DFT results

Q: What does transition-state theory on ωB97M-V//PBE0-D3(BJ) give for the gas-phase reaction Ni(EtCp)2 + H2 → Ni(EtCp)H + EtCpH (remark: not checked against measurements; oxidative addition wasn't searched)?
A: The log10(k_obs/s⁻¹) under pseudo-first-order conditions, 100 Pa co-reactant, 200 °C is -13.2, the log10(k_obs/s⁻¹) under pseudo-first-order conditions, 100 Pa co-reactant, 300 °C is -10.2 and the log10(k_obs/s⁻¹) under pseudo-first-order conditions, 100 Pa co-reactant, 400 °C is -8.1.